DFT results

We ran PBEsol on O diffusion along the Σ5(310)[001] STGB in fcc Cu (remark: the same calculation in r2SCAN missed its lab check) and found that its Q = E_f + Em along [001] (E_f = 0 if no defect must form) is 0.32 eV, its Q = E_f + Em along [1-30] (E_f = 0 if no defect must form) is 0.71 eV, its activation energy in the easiest direction minus the bulk value is -0.26 eV and its activation enthalpy of s·δ·Dgb relative to volume diffusion, lowest-energy direction is -1.30 eV.